a Ga dangling bond (backed by three N) with added S near the interface of SiO2 on the polar faces of GaN, 0.7 Å into the GaN from interface 1, the Ga face, (0001), of GaN against SiO2 / HSE (remark: one site in one model; the passivant also bonds to other atoms; this method missed its lab check) / isotropic S-33 hyperfine coupling constant of the atom with the largest spin density, charge state +2: 31.7 MHz